Simulation summary

With HSE12+SOC, we obtain for YRu2GeSi (space group I4mm) (+3% biaxial strain in the (001) plane) a strain-induced change in total energy of 30.50 meV/atom and an avg. in-plane stress (+ = tension) of 9.369 GPa. With GFN1-xTB (tight binding), we obtain for Pd7Cd (space group Fm-3m, no. 225) (ε_[110] = -1.2%, uniaxial) a strain-induced change in total energy of 0.310 meV/atom and a uniaxial stress (tension positive) of -0.763 GPa. Calculations on ZnAl4Sb4S (space group R3m, no. 160) (+2.25% [0001]/[1-100] shear strain) with LDA yield a strain-induced change in total energy of 1.147 meV/atom and a shearing stress of 0.611 GPa. Calculations on ZnGeO3 (space group Amm2) (+0.8% uniaxial strain along [010]) with rigid-ion Morse (force field) yield a strain-induced change in total energy of 0.550 meV/atom and a uniaxial stress (tension positive) of 1.582 GPa. Calculations on B3N2P (space group Imm2, no. 44) ((100)-plane biaxial strain: +3.6%, cell clamped out of plane) with PBEsol yield a strain-induced change in total energy of 43.35 meV/atom and an avg. in-plane stress (+ = tension) of 23.50 GPa. With MS2, we obtain for wurtzite InN (space group P63mc) (+5.4% shear strain between [1-100] and [11-20]) a strain-induced change in total energy of 7.777 meV/atom and a shearing stress of 2.793 GPa. Calculations on β-GaSe (space group P63/mmc) (+0.75% uniaxial strain along [1-100]) with PET-OMat-S+D3(BJ) (machine-learned potential) yield a strain-induced change in total energy of 0.360 meV/atom and a uniaxial stress (tension positive) of 0.616 GPa. With OFR2, we obtain for BeZn3Te4 (space group P-4m2, no. 115) (-1.2% biaxial strain parallel to (100)) a strain-induced change in total energy of 2.758 meV/atom and an avg. in-plane stress (+ = tension) of -1.337 GPa. Calculations on SrPdH4 (space group Immm, no. 71) (+3% [001]/[100] shear strain) with r²SCAN yield a strain-induced change in total energy of 0.343 meV/atom and a shearing stress of 0.297 GPa. Calculations on Si4C3Ge (space group I-42m, no. 121) (ε_[001] = -0.8%, uniaxial) with LDA yield a strain-induced change in total energy of 0.617 meV/atom and a uniaxial stress (tension positive) of -1.766 GPa. Calculations on Cd3ZnSTe3 (space group R3m) (+3% biaxial strain in the (11-20) plane) with Stillinger-Weber (force field) yield a strain-induced change in total energy of 14.56 meV/atom and an avg. in-plane stress (+ = tension) of 2.516 GPa. Calculations on β-PbO2 (ε_[100] = +0.75%, uniaxial) with r2SCAN+rVV10 yield a strain-induced change in total energy of 0.082 meV/atom and a uniaxial stress (tension positive) of 0.364 GPa. Calculations on In4NP3 (space group R3m, no. 160) (+3% biaxial strain parallel to (0001)) with PET-OMAD-S (machine-learned potential) yield a strain-induced change in total energy of 17.11 meV/atom and an avg. in-plane stress (+ = tension) of 3.861 GPa. Calculations on wolframite-type ScTaO4 (space group P2/c) (+0.75% biaxial strain in the (010) plane) with SevenNet-0 (machine-learned potential) yield a strain-induced change in total energy of 1.209 meV/atom and an avg. in-plane stress (+ = tension) of 2.144 GPa. With r²SCAN, we obtain for Al2BAs3 (space group P3m1, no. 156) (+1% biaxial strain parallel to (0001)) a strain-induced change in total energy of 2.177 meV/atom and an avg. in-plane stress (+ = tension) of 1.738 GPa. Calculations on In6P4SbAs (space group Cm) (+3% biaxial strain in the (010) plane) with r²SCAN yield a strain-induced change in total energy of 17.94 meV/atom and an avg. in-plane stress (+ = tension) of 3.380 GPa. Calculations on BaY2O4 (space group Fd-3m, no. 227) (+0.75% biaxial strain parallel to (110)) with PBEsol yield a strain-induced change in total energy of 0.893 meV/atom and an avg. in-plane stress (+ = tension) of 1.252 GPa. Calculations on rutile GeO2 (ε_[110] = +0.8%, uniaxial) with r²SCAN yield a strain-induced change in total energy of 0.722 meV/atom and a uniaxial stress (tension positive) of 3.617 GPa. Calculations on Li4AgCl5 (space group R3m, no. 160) (ε_[1-100] = -2%, uniaxial) with PBEsol yield a strain-induced change in total energy of 0.446 meV/atom and a uniaxial stress (tension positive) of -0.324 GPa. Calculations on Rb2Li2CaZnSe4 (space group C222, no. 21) (+2.25% [010]/[001] shear strain) with r²SCAN yield a strain-induced change in total energy of 0.261 meV/atom and a shearing stress of 0.134 GPa. Calculations on Mg2GeO4 (space group Fd-3m) (+3% uniaxial strain along [001], other dimensions held) with BLYP yield a strain-induced change in total energy of 6.944 meV/atom and a uniaxial stress (tension positive) of 6.735 GPa. Calculations on Cs2SeI4 (space group I4/mmm) (+1.5% biaxial strain in the (001) plane) with PBEsol yield a strain-induced change in total energy of 0.795 meV/atom and an avg. in-plane stress (+ = tension) of 0.164 GPa. Calculations on Sn2Ge2S3Se (space group Cm) (+1% biaxial strain in the (001) plane) with r²SCAN (remark: doubtful: it relaxed to a cell whose proportions differ from the given one's by over 8%) yield a strain-induced change in total energy of 0.692 meV/atom and an avg. in-plane stress (+ = tension) of 0.444 GPa. Calculations on Cd4ZnSeTe4 (space group I-4m2) (-1.5% biaxial strain in the (001) plane) with Stillinger-Weber (force field) yield a strain-induced change in total energy of 3.211 meV/atom and an avg. in-plane stress (+ = tension) of -1.092 GPa.